Calculations on InGa2Al3P6 in P3m1 with r2SCAN yield a formation energy from the elements of -0.58 eV per atom.
Calculations on chromium disilicide (CrSi₂) in P4/mmm, tetragonal with PBEsol+DMFT (remark: not the ground state) yield a maximum long-time d-shell magnetic moment in the paramagnetic phase of 1.076 μB, a largest unscreened (instantaneous) d-shell local moment of 2.146 μB and a quasiparticle mass enhancement 1/Z of 2.117.
With r2SCAN, we obtain for Na₂HgCl₂Br₂ in C2, monoclinic a formation energy from the elements of -1.40 eV per atom.
With LAK, we obtain for Mg3SSeTe in Imm2 (remark: doubtful: it includes the strain energy of another functional's geometry) a formation energy from the elements of -1.32 eV per atom.
Calculations on LaZn₂Ge₂ in P3̄m1, trigonal with optB88-vdW yield a density of states N(E) averaged over approximately EF ± 0.2 eV of 0.501 states/eV per atom.
Calculations on ZrSiC₂ in P3m1, trigonal ((0001) biaxial strain, ε = +2.4%) with r2SCAN yield a calculated band gap Eg of 1.25 eV.
Calculations on TaCu in Cmcm, orthorhombic with r²SCAN+rVV10 yield a formation energy from the elements of 0.12 eV per atom.
With HISS, we obtain for MgGdCu2 in Fm-3m a calculated band gap Eg of 0.00 eV.
When ZrO2 (tetragonal, P42/nmc) is measured, the smallest direct gap is 5.87 eV (film, nanostructure, 5 nm layers in Al2O3 nanolaminate, Al2O3 absorption subtracted, optical transmission and reflection). With HSE06, we obtain for tetragonal zirconium oxide (shear strain of +4.5% between the [100] and [001] directions) a calculated Eg^dir of 5.827 eV.
With LDA (VWN), we obtain for RbAg₃Se₂ in P3̄m1, trigonal (in the unit cell of CsAg₃Se₂) a calculated band gap Eg of 1.65 eV.
With r2SCAN, we obtain for Na₃InP₂ in Ibam, orthorhombic an electron band mass of 0.16 m_e.
With r2SCAN, we obtain for Mg₂BC₂ in I4/mmm, tetragonal a lowest zone-center optical phonon frequency (negative if imaginary) of 231.1 cm⁻¹.